Calculated properties

LaRuGeSi2 in Fmm2; r²SCAN; N(E) within ~0.4 eV of E_F: 0.363 states/eV per atom
Mg2OS in Cm; HSE06; calculated lowest direct bandgap: 3.389 eV
Y2Au2SO3 in Pm; PBEsol; mean atomic volume: 17.5 Å3/atom
niobium vanadium molybdenum boride NbV2MoB4 in Amm2; r²SCAN; resistivity ρ at 300 K: 13.0 μΩ·cm
TiW intermetallic in I4/mmm; r²SCAN; mean atomic volume: 16.1 Å3/atom
tantalum tungsten nitride Ta5WN6 in P-6; r²SCAN+SOC; mean atomic volume: 11.3 Å3/atom
ScBiSb2Se2Te4 in Pm; HSE06+D3(BJ); calculated E_g: 0.91 eV
ordered TaSi1.5Ge0.5C2 in I-4m2, -4.5% biaxial strain in the (110) plane, other dimensions held; r²SCAN; N(E) within ~0.2 eV of E_F: 0.522 states/eV per atom; strain-induced change in total energy: 72.07 meV per atom; average of the two in-plane principal stresses (tension taken as positive): -20.54 GPa
MoPt2 intermetallic in Immm, -1.6% biaxial strain in the (100) plane; PBEsol; wavenumber of the lowest-lying optical phonon at the Brillouin zone centre (negative if imaginary): 116.9 cm⁻¹
AgZnPO4 in I-4, +1.6% biaxial strain in the (001) plane, other dimensions held; r²SCAN+D3(BJ); static dielectric constant κ: 6.8
SrMgGa2 intermetallic in R3m; optPBE-vdW; formation energy: -0.26 eV per atom
Mo3S5Te in Cm; HSE06+D3(BJ); calculated lowest direct bandgap: 1.456 eV; hole effective mass m_h* harmonically averaged over directions: 0.705 m_e
beryllium mercury sulfide Be3HgS4 in P-43m; LDA (remark: doubtful: it includes the strain energy of another functional's geometry); formation energy referenced to the F-43m phases of BeS and HgS: 96.93 meV per atom
MnFe in Pmmn; LDA; mean atomic volume: 9.8 Å3/atom
La2RuSe in P4/mmm; r²SCAN+SOC; formation energy: -1.10 eV per atom
SrCa4O5 in C2/m, +1.6% biaxial strain in the (001) plane; HSE06; calculated E_g: 5.08 eV
In2GaAlSb4 in Amm2; PBEsol; formation energy: -0.08 eV per atom
cobalt silicide Co3Si2 in R-3m; optPBE-vdW; net magnetization: 0.13 μB/atom
SrLaAuSTe2 in Cmcm, +1.6% biaxial strain in the (001) plane; r²SCAN+rVV10; mean atomic volume: 29.5 Å3/atom
gold silicide Au4Si in I-42m, -4.5% uniaxial strain along [110]; optB88-vdW (remark: doubtful); strain-induced change in total energy: 4.393 meV per atom
GeIBr2 in C2/m, at 8 GPa; HSE06+D3; largest I–ligand distance in the first coordination shell: 2.449 Å; change in cell volume: -35.50 %
ordered In0.6Ga0.2Al0.2Sb in R3m, +3% shear strain between [0001] and [1-100]; PBEsol; wavenumber of the lowest-lying optical phonon at the Brillouin zone centre (negative if imaginary): 25.91 cm⁻¹
La2Zn2AsSbO2 in P4mm, +2.4% biaxial strain in the (001) plane, other dimensions held; HSE06; average distance from each atom to its closest neighbor: 2.531 Å; shortest Sb–neighbor distance in the first coordination shell: 2.740 Å; largest Sb–ligand distance in the first coordination shell: 2.740 Å
indium tin oxide In4SnO8 in C2/m; optB86b-vdW; calculated lowest direct bandgap: 1.191 eV
NaAgAl2S2Te2 in C2; LDA; calculated E_g: 1.68 eV
PbSiGe2 in C2/m; PBEsol (remark: without LO-TO splitting); top zone-centre optical mode: 367 cm⁻¹
SnGe7C4 in P3m1; PBEsol; mean atomic volume: 15.8 Å3/atom
gadolinium scandium oxide Gd3ScO in Pm-3m; HISS (remark: not the ground state); N(E) within ~0.2 eV of E_F: 0.375 states/eV per atom; spin polarisation in the vicinity of the Fermi level: 37.62 %; Voigt–Reuss–Hill shear modulus: 44.18 GPa; VRH Young's modulus: 109.8 GPa; stiffness matrix element C11: 108.3 GPa; stiffness matrix element C12: 52.50 GPa
RhAl intermetallic in R-3m; HSE12; N(E) within ~0.4 eV of E_F: 0.184 states/eV per atom
ordered Na0.5Li1.5BeTe1.5S0.5 in Cm; r²SCAN+rVV10 (remark: doubtful); hole effective mass m_h* harmonically averaged over directions: 0.556 m_e
Cu2CdSnSe2Te2 in Fmm2; r²SCAN; D_calc: 5.856 g/cc; average distance from each atom to its closest neighbor: 2.530 Å; unit cell dimension a: 8.555 Å; length of lattice vector b: 8.589 Å; lattice parameter c: 11.91 Å; avg. NN distance at the Cd site (4 neighbors): 2.754 Å
ordered Mg0.25Cd0.75S in P3m1, -1.5% uniaxial strain along [0001]; LDA; strain-induced change in total energy: 1.168 meV per atom; uniaxial stress σ (positive in tension): -0.954 GPa